Calculated properties

a free-standing (100) film of 6 cation layers cut from polar orthorhombic (Pca21) ZrO2, polar axis c, 1×2 cell, bare, doped with 1 Al for Zr and 1 interstitial H per 51 Å² cell, dopants in the middle layers by r2SCAN+rVV10 (remark: not checked against measurements; the doped film is only metastable) → mean effective coordination number of Al 6.0, mean bond length of Al 1.931 Å, mean Bader charge of Al 2.52 e, shortest distance from Al to H 2.24 Å, mean change in the bond vectors far from the dopants 0.05 Å
m-HfO₂ (-111) slab in vacuum (P21/c, 6 cation layers), 2×1 cell, bare, doped with 2 Al for Hf and 1 O vacancy per 87 Å² cell, dopants in the outermost cation layer by r2SCAN+rVV10 (remark: not checked against measurements) → mean effective coordination number of Al 4.75, mean bond length of Al 1.874 Å, mean Bader charge of Al 2.50 e, shortest distance from Al to Al 3.54 Å, shortest distance from Al to O vacancy 2.27 Å, mean change in the bond vectors far from the dopants 0.01 Å